PBEsol run on Hf2Zr2Nb3N7 in C2/m, (001) surface, 14.0 Å film finished: vacuum work function = 2.81 eV
HSE03 run on Sc5PSe4(100) surface in I4/m, 8.5 Å film finished: vacuum work function = 2.81 eV
LDA run on MgSn3O4 in I4mm, sheet, 2 layers (remark: doubtful) finished: vacuum work function = 2.68 eV
PBEsol run on Ba2Cu4Zn5(100) surface in C2/m, 5.1 Å film finished: vacuum work function = 2.32 eV
r²SCAN run on Rh5Cu(100) surface in C2/m, 11.9 Å film finished: vacuum work function = 4.39 eV
r²SCAN run on Mg4In3Ga2, slab model of the (110) surface, about 8 Å thick (on the ordered crystal's own axes), with Al for the outermost In finished: vacuum work function = 3.60 eV
PBEsol run on Pd3Ni4 in R3m, (11-20) surface, 3.9 Å film finished: vacuum work function = 4.74 eV
v2-sregTM run on TaMo2B2(100) surface in P4/mbm, 12.1 Å film finished: vacuum work function = 4.52 eV
r²SCAN run on Sc4PtCu2Ga(10-10) surface in R-3m, 4.0 Å film finished: vacuum work function = 3.32 eV
MS1 run on TaPd(100) surface in P4/nmm, 8.2 Å film finished: vacuum work function = 3.99 eV
HISS run on Ta3Al2C(001) surface in P4_132, 7.0 Å film finished: vacuum work function = 4.13 eV
HSE06 run on TaIr, (101) film, about 11 Å thick ({210} on the underlying cubic axes) finished: vacuum work function = 4.81 eV
HSE06 run on Ta2NbRu2Cu, (110) film, about 8 Å thick, with Co for the outermost Ru finished: vacuum work function = 4.10 eV
HSE06 run on HfTiNbPd(110) surface in P4mm, 9.2 Å film finished: vacuum work function = 4.20 eV
PBEsol run on MnP-type NiSi(001) surface, 11.0 Å film finished: vacuum work function = 4.47 eV; vs expt.: NiSi (Pnma): work function 4.84 eV (approximate value)
HSE06 run on ScPtAl(001) surface in Pnma, 11.3 Å film finished: vacuum work function = 3.57 eV
r²SCAN run on Ag2Cu3In(010) surface in Cm, 7.6 Å film finished: vacuum work function = 4.23 eV
r²SCAN run on Sc2BiSe(10-10) surface in R-3m, 6.9 Å film finished: vacuum work function = 3.96 eV
PBEsol run on Mo2CSi(11-20) surface in P-6m2, 4.4 Å film finished: vacuum work function = 4.24 eV
r²SCAN run on Sr2Ga2Ge in C2/m, (010) surface, 6.3 Å film finished: vacuum work function = 3.03 eV
PBEsol run on FePd5(010) surface in Cmmm, 22.9 Å film finished: vacuum work function = 5.03 eV
LDA run on NiHfAs2, (001) film, about 13 Å thick (on the ordered crystal's own axes), with P for the outermost As finished: vacuum work function = 4.57 eV
PBEsol run on Ca4Se3(10-11) surface in R-3m, 10.6 Å film (remark: doubtful: the cells may differ in a second way, such as a distortion that only some of them made, so their differences needn't come from the stated change) finished: vacuum work function = 3.76 eV
r²SCAN run on CoNiAs(010) surface in Pnma, 7.0 Å film finished: vacuum work function = 4.62 eV